Nb3SbTe3 in P21/m / r2SCAN+rVV10 / surface energy of the lowest termination of the easiest face: 0.44 J/m² / work function of the lowest termination of the easiest face: 4.87 eV
KHS2O7 in P21/c, (11-1) surface / r²SCAN / ionization potential: 8.10 eV
Y₈Si₇O₂₈N in Cm / r2SCAN0 / volume: 12.7 Å³ per atom
DyAgSe2 in I41md / HSE (remark: 4f levels left out) / calculated band gap: 1.43 eV
IrMgNd₄ in F4̄3m / r²SCAN / formation energy: -0.41 eV per atom
Mn2Fe7 in P-3m1 / r²SCAN / formation energy: 0.10 eV per atom
WV₄Ti in C2/m / r²SCAN / shear modulus: 69 GPa / Young's modulus: 179 GPa
HgAg₂GeTeSe₃ in Cm / r²SCAN / formation energy: -0.21 eV per atom